First-principles data

Compound  Space group  Case  Theory  Remark  Result
orthorhombic ordered In$_{0.5}$Ga$_{0.5}$As$_{0.5}$Sb$_{0.5}$  No. 31  Pb$_{\mathrm{Ga}}$ defect, 1-in-8 replacement  DFT (PBEsol)  -  calculated energy separation between the highest filled and lowest empty states 0.000 eV
Cd5Hg2Se7  P1  -  AM05  -  calculated energy separation between the highest filled and lowest empty states 0.068 eV; calculated largest spacing between adjacent energy levels near the Fermi level 0.222 eV
PtSe  P42/m  neutral Pt vacancy (site 1 of 3), 32-atom cell  GFN1-xTB (tight binding)  -  calculated energy separation between the highest filled and lowest empty states 0.000 eV
AuCu2SbS4  I-42m  Ni substituting for Au, 1 in 4  AM05  -  calculated energy separation between the highest filled and lowest empty states 0.000 eV
tetragonal SnCdAg$_2$Se$_4$  No. 121  Bi$_{\mathrm{Se}}$ defect, 1-in-20 replacement  r2SCAN meta-GGA  doubtful: the moment doesn't fit the electron count, so bands are partly filled on this k-mesh  calculated energy separation between the highest filled and lowest empty states 0.000 eV
monoclinic AuCsNH$_3$  No. 15  Cd$_{\mathrm{Au}}$ defect, 1-in-8 replacement  r2SCAN meta-GGA  -  calculated energy separation between the highest filled and lowest empty states 0.000 eV
Rb2PdCl3I  Amm2  neutral Cl vacancy (site 1 of 2), 28-atom cell  PBE0  -  calculated energy separation between the highest filled and lowest empty states 2.300 eV; net spin magnetisation per cell 1 μ_B; largest on-site spin moment 0.665 μ_B
monoclinic OsBa$_2$HO$_6$  No. 8  -  HSE06 hybrid DFT  not the ground state  calculated energy separation between the highest filled and lowest empty states 1.426 eV; largest on-site spin moment 0.449 μ_B
cubic NdP  No. 225  -  HSE06 hybrid DFT  -  calculated energy separation between the highest filled and lowest empty states 0.000 eV
tetragonal Bi$_4$Sr$_8$OF$_2$  No. 139  Sn$_{\mathrm{Bi}}$ defect (14-fold site), 1-in-8 replacement  DD-RSH-CAM  -  calculated energy separation between the highest filled and lowest empty states 0.000 eV
Al₂BiSbO₈  Cmmm, No. 65  Ga-on-Al substitution, site fraction 1/4  r2SCANh  -  calculated energy separation between the highest filled and lowest empty states 1.748 eV
rhombohedral NiHg$_2$TeO$_6$  No. 148  neutral Te$_{\mathrm{Hg}}$ defect, 40 atoms per supercell  B3LYP  not the ground state  calculated energy separation between the highest filled and lowest empty states 1.508 eV; net spin magnetisation per cell 8 μ_B; largest on-site spin moment 1.728 μ_B
monoclinic In$_7$P$_3$AsSb$_3$  No. 8  neutral P$_{\mathrm{In}}$ defect (site 6 of 7), 42 atoms per supercell  r2SCAN meta-GGA  -  calculated energy separation between the highest filled and lowest empty states 0.000 eV
YAgW2O8  C2/m  neutral O vacancy (site 4 of 5), 24-atom cell  RS-DDH  -  calculated energy separation between the highest filled and lowest empty states 2.241 eV; net spin magnetisation per cell 2 μ_B; largest on-site spin moment 0.627 μ_B
monoclinic ordered In$_{1.5}$Ga$_{0.5}$NAs  No. 8  -  PBEsol+D3(BJ)  -  calculated energy separation between the highest filled and lowest empty states 0.000 eV
monoclinic Sn$_3$Ga$_2$Sr$_3$  No. 11  -  HISS  -  calculated energy separation between the highest filled and lowest empty states 0.000 eV